With GGA-PBEsol, we obtain for Co at the Σ7 (21-30)[0001] STGB in hcp Ru (with 1.64 solute atoms per square nanometre) (remark: the same calculation in r2SCAN missed its lab check) a minimum segregation energy over all sites, relative to the most stable bulk Ru site (negative if bound) of -0.46 eV.